First-principles data

compound, symmetry, case, theory, remark, result
Zr5AlSn2, "C2/c, No. 15", "Zr_i× center, 32-atom simulation cell", MS-B86bl, -, DOS near E_F (about ±0.4 eV) 0.802 states/eV per atom
Hf3Pd5, "P4/mmm, No. 123", "(110) surface plane, film thickness 12.0 Å", WC, -, workfunction 4.0 eV
Ti2Pt2InSb, "I-42d, No. 122", -, r²SCAN, -, lowest photon energy hν with α ≥ 10 μm⁻¹ 1.528 eV; reflectivity R(λ = 589 nm) 55.69 %; refractive index at a wavelength of 589 nm 4.352; k (589 nm) 3.263; refractive index at a wavelength of 193 nm 1.557; k (193 nm) 2.302
Mg2Cd4SeTe5, Pmm2, "neutral Te vacancy (site 4 of 5), 24-atom cell, from the pure elements", PBEsol+D3(BJ), doubtful: it includes the strain energy of another functional's geometry, E_form 3.1 eV
InAl3PAs3, "P3m1, No. 156", "(11-20) surface plane, film thickness 6.1 Å", HSE, -, "calculated direct gap E_g,dir 1.658 eV"
LaTaO4, Cmc21, "Ba substituting for La, 1 in 4", DD-r²SCANH, -, calculated widest gap in the density of states around E_F 3.414 eV; calculated gap between the highest occupied and lowest unoccupied levels 2.170 eV; total magnetic moment per cell 1 μB; highest spin magnetic moment among all atomic sites 0.672 μB
Y3Ru4Sb, C2/m, -, PET-OMat-S (machine-learned potential), -, atomic volume 19 Å3/atom
elpasolite-type K2LiFeF6, "Fm-3m, No. 225", "V_Fe× center, 40-atom simulation cell", r²SCAN, -, total magnetic moment per cell 12 μB; highest spin magnetic moment among all atomic sites 3.362 μB
GaP, -, "Zr_Ga center, 1 out of 16", r²SCAN, -, lattice constant a 5.488 Å; average distance from the dopant site to its 4 nearest neighbors 2.523 Å; relative change in mean atomic volume 2.011 %
Y3Rh2In, "P4/mmm, No. 123", "(110) surface plane, film thickness 4.8 Å", LDA, -, calculated electronic band gap 0.0 eV
Mg2AlGa3Ge2N8, Cm, -, r²SCAN, -, electron effective mass m* 0.19 m_e
Fe6Co, "R-3m, No. 166", "V_Fe× center (next to 8 Fe), 28-atom host supercell, Co-rich regime", r²SCAN, doubtful: it includes the strain energy of another functional's geometry, E_form 1.5 eV